Calculated properties

- Cu₂AgPSe₄ (I4̄2m): hybrid DFT (HSE06) enthalpy of formation -0.26 eV/atom